Calculated properties

formula & symmetry & system & theory & remark & substitution energy [eV] \\
\hline
L12 Pd3Sn & Pm-3m & W substituting for Sn, 1 in 8 & HSE06 & doubtful: it includes the strain energy of another functional's geometry & 2.83 \\
ordered Hg0.4Zn0.6S0.6Se0.4 & R3m & I_Se center (site 1 of 2), site fraction 1/8 & r²SCAN+SOC & doubtful: it includes the strain energy of another functional's geometry & 1.16 \\
Cs2TaBrI5 & I4mm & Se substituting for Br, 1 in 4 & r2SCAN & - & 0.18 \\
Sc4BiSb2 & I-42d & Cd substituting for Sb, 1 in 8 & HSE06 & doubtful: it includes the strain energy of another functional's geometry & 2.06 \\
Ca2SnO4 & Pbam & As substituting for Sn, 1 in 4 & PET-OMat-S (machine-learned potential) & - & 2.38 \\
Pb3HfZr2O9 & P3m1 & Bi_Pb center (site 3 of 3), site fraction 1/9 & HSE06 & doubtful: it includes the strain energy of another functional's geometry & 2.50 \\
Al6PAsSb4 & P1 & B_Al center (site 6 of 6), site fraction 1/24 & r2SCAN & - & 2.52 \\
YPd3Al2 & P6_3/mmc & Co_Pd center (4-fold site), site fraction 1/24 & PBEsol & - & 1.21 \\